Calculated properties

1. aqueous [Sc(HO2)3(H2O)3], dodecahedral, singlet, ligand bound by 3 O and 2 OH, protonated at O and coordinated O ×2; ligand, in any protonation state: peroxide: B3LYP-D4/C-PCM with 12 explicit outer waters average Sc–O bond distance to the ligand 2.100 angstrom, mean bond length from Sc to the ligand's OH 2.263 Å, mean Sc–O(water) bond distance 2.281 angstrom, number of H-bonds donated by the solute to the outer waters 8, number of H-bonds accepted from outer-shell waters 6